Crystal & Symmetry & Case & Theory & Calculated VBM–CBM gap [eV] \\
\hline
La₂AsN & P4/mmm & -1.2% uniaxial strain along [110] & r2SCAN & 0.0 \\